Simulation summary

| compound | symmetry | system | method | electron affinity [eV] |
|---|---|---|---|---|
| orthorhombic BaZn2O3 | Immm, orthorhombic | (010) facet, terminated by BaZn2O3 over BaZn2O3, from the bulk band edges | r2SCAN meta-GGA | 2.36 |